First-principles data

With LDA, we obtain for rhombohedral Pb3Si2GeCl18 (R32, No. 155) (remark: doubtful: it includes the strain energy of another functional's geometry) an energy of mixing from PbGeCl6 and PbSiCl6 in the P312 structure of 0.018 meV/atom.

Calculations on rhombohedral Pb3SiGe2Cl18 (R32, No. 155) with PBE+D3(BJ) (remark: doubtful: the cell and its end members may not have kept one structure) yield an energy of mixing from PbGeCl6 and PbSiCl6 in the P312 structure of -0.015 meV/atom.